Simulation summary

Compound	Space group	Method	Result
trigonal ScTiMo$_2$C$_4$	P$\bar{3}$m1, no. 164	isotropic Eliashberg theory in r2SCAN	superconducting critical temperature T$_c$ from the isotropic Eliashberg equations 36.4 K
orthorhombic Ag$_2$TiOF$_4$	Pnma, no. 62	HSE06	theoretical minimum direct band gap 3.85 eV
trigonal ZrBe$_2$P$_2$	P$\bar{3}$m1, no. 164	r²SCAN	theoretical E$_g$ 0.0 eV
rhombohedral MnPtBr$_6$	R$\bar{3}$, no. 148	r2SCAN+U+rVV10, averaged at 300 K	mean hole effective mass m$_h$* 2.62 mₑ